DFT results

According to PET-MAD, Bi1 Sn2 Te2 (I4/mmm, tetragonal) (temperature: 800) has a CTE anisotropy Δα (max − min over a, b and c) between 300 K and 800 K, from MD using a universal MLIP of 0.7 ×10⁻⁶ K⁻¹.